{"compound": "Ca₂Cu₂AsSb", "space_group": "#187", "system": "(101̄0) biaxial strain, ε = +1.2%", "method": "GGA-PBEsol", "wavenumber of the lowest-lying optical phonon at the Brillouin zone centre (negative if imaginary) [cm⁻¹]": 54.72}
{"compound": "NiAu2Zn", "space_group": "P4/mmm", "method": "MACE-MPA-0 (machine-learned potential)", "wavenumber of the lowest-lying optical phonon at the Brillouin zone centre (negative if imaginary) [cm⁻¹]": 63.34}
{"compound": "CaAl2O4", "space_group": "Cmcm", "method": "r²SCAN", "wavenumber of the lowest-lying optical phonon at the Brillouin zone centre (negative if imaginary) [cm⁻¹]": 89.84, "direction-averaged optical dielectric constant": 3.354, "mean long-wavelength refractive index": 1.831, "observed": "CaAl2O4 (P21/c): refractive index = 1.643 (at 589 nm)"}
{"compound": "Sr₃InO", "space_group": "#221", "system": "(001) biaxial strain, ε = -2%", "method": "HSE", "wavenumber of the lowest-lying optical phonon at the Brillouin zone centre (negative if imaginary) [cm⁻¹]": 78.97}
{"compound": "W2VMo", "space_group": "Fm-3m", "system": "on the lattice of Nb2VMo", "method": "GGA-PBEsol", "wavenumber of the lowest-lying optical phonon at the Brillouin zone centre (negative if imaginary) [cm⁻¹]": 153.1}
{"compound": "WRu₃", "space_group": "#65", "system": "lattice fixed to that of WMo₃", "method": "r²SCAN", "wavenumber of the lowest-lying optical phonon at the Brillouin zone centre (negative if imaginary) [cm⁻¹]": -198.9}
{"compound": "AlInO₂", "space_group": "#107", "system": "+2% strain applied along the [110] axis", "method": "GGA-PBEsol", "wavenumber of the lowest-lying optical phonon at the Brillouin zone centre (negative if imaginary) [cm⁻¹]": 194.7, "direction-averaged optical dielectric constant": 4.858, "mean long-wavelength refractive index": 2.204}
{"compound": "CoSiN2", "space_group": "P63/mmc", "method": "GGA-PBEsol", "wavenumber of the lowest-lying optical phonon at the Brillouin zone centre (negative if imaginary) [cm⁻¹]": 94.79}